InHf4N3 (P6_3/mmc, No. 194), along: 0 0 1
functional: DFT (r2SCAN)
ideal tensile strength: 21.1 GPa
strain at ultimate tensile strength (UTS): 14 %

LiYGa4 (P-6m2, No. 187), along: 0 0 1
functional: r2SCAN+rVV10
ideal tensile strength: 9.5 GPa
strain at ultimate tensile strength (UTS): 14 %